Calculated properties

[DFT (PBEsol)] β-Sn, -0.8% biaxial strain in the (001) plane: ρλ perpendicular to the c-axis = 7.864 10⁻¹⁶ Ω m², ρλ product along [001] = 9.254 10⁻¹⁶ Ω m², energy relative to the unstrained structure = 1.299 meV/atom, average in-plane stress (σ_xx + σ_yy)/2 (tensile > 0) = -1.056 GPa
[DFT (PBEsol)] NbSiC2 (No. 156) (remark: doubtful: the average over energy may be far from the value at the Fermi level itself, and can even change the other way): DOS near E_F (about ±0.2 eV) = 0.385 states/eV per atom